First-principles data

| crystal | case | theory | remark | result |
|---|---|---|---|---|
| w-Al0.67Sc0.33N:B with B at 2.08% of cation sites | no applied stress, one SQS realization with cell contents Al31Sc16BN48 | r2SCAN meta-GGA | - | longitudinal sound velocity v33^D 8.87 km s⁻¹ |
| CrO2Cl2 on α-cristobalite SiO2(101) with 4.9 single silanols per nm² | 0.61 intact molecules per nm² | r2SCAN+rVV10 | - | total Bader charge summed over the adsorbate atoms, net of nuclear charge 0.00 e; adsorption-induced vacuum level shift -0.03 eV |
| the reaction CHCHCHC* + O* → CCHCHC* + OH* on Ir(111) | - | RPBE//rev-vdW-DF2 | not checked against measurements | reaction energy at infinite separation of the adsorbed species -0.02 eV |
| corundum (Al2O3) | vacancy on the aluminum sublattice (V_Al), charge 0, spin 3/2, about C3 symmetry, nucleus: Al with 6 O at 1.82 to 1.98 Å, 1.93 Å from the atom with the most spin, mean of 3 alike | DD-PBE0 on HSE06 geometries | the ground state is unsure; the isotropic part lacks core polarization | isotropic ²⁷Al HFCC -8.45 MHz; axial hyperfine coupling constant b of ²⁷Al with A∥ = a + 2b 0.51 MHz |
| aqueous cleavage of the Si-N bond of Si(OPO(OH)2)(OH)2-NHSiH3 (a cluster model of nitride in phosphoric acid) by water (helped by H3PO4) | extra explicit waters: 3, etchant: 1 M, mechanism: associative | PBE0-D3(BJ)/SMD//B3LYP-D4 | this method missed its lab check; the change with temperature is unreliable; ωB97M-V's Si-N barriers are far below those from measured etch rates | log10 k (Eyring, per bond, k in s⁻¹, 80 °C, 1 M etchant) 8.8; log10 k (Eyring, per bond, k in s⁻¹, 160 °C, 1 M etchant) 8.0 |
| the reaction Al(CH3)3* → Al(CH3)2* + CH3* on Al-terminated θ-CuAl2(001) precovered with 2.2 acac per nm² | 1.83 nm² cell, acac: acetylacetonate | harmonic transition-state theory on RPBE//rev-vdW-DF2 | the layer has a lower arrangement that the search missed; the layer rearranges into a higher form than its reference, and a lower one may exist; the barrier may be too low, as DFT didn't follow the whole path; getting through the layer probably has a higher barrier; the reactant is unbound in this method, so this means little | decadic logarithm of the forward rate coefficient in s⁻¹ at 200 °C -6.7; decadic logarithm of the forward rate coefficient in s⁻¹ at 300 °C -3.9; decadic logarithm of the forward rate coefficient in s⁻¹ at 400 °C -1.9 |
| a-SiC:H with 42 at.% H (modeled as Si40C44H60) | one CH4 molecule, bottleneck of one cell, d(center–nearest atom) = 1.52 Å in the unperturbed host, guest–host d_min = 1.77 Å for H···H | r2SCAN+rVV10 | the glass is a bond-switching model; a lower path may be missing | hop distance over the barrier 4.2 Å; maximum net displacement of a glass atom in the jump over the barrier 2.3 Å; activation energy for that single hop out of the shallower well (coarser computational settings) 0.39 eV; activation energy for that single hop out of the deeper well (coarser computational settings) 1.59 eV |
| hydroxylated monoclinic ZrO2(-111), with 4.5 bridging OH per nm² | inhibitor layer of pyridine (bound by pyridine → pyridine*), 1.33 nm² cell, 0.8 molecules per nm² | r2SCAN+rVV10 | this layer may not form | fraction of the surface shadowed by the molecules' van der Waals spheres 0.16; largest opening diameter 9.2 Å; ⟨z_top⟩ of the adsorbed molecules relative to the surface 4.8 Å |